Simulation summary

Crystal & Case & Functional & Bader charge of the reacting Ti atom at the transition state [e] & Bader charge of the reacting C atom at the transition state [e] & Bader charge of the reacting S atom at the transition state [e] \\
\hline
clean TiN(100) & reaction 2 C8H17S* → C16H34S* + S* at a full inhibitor layer of 1-octanethiol (bound by OctSH → C8H17S* + ½ H2; 5.6 per nm²), supercell area of 1.78 nm² & r²SCAN+rVV10 & 1.87 & 0.01 & -0.78 \\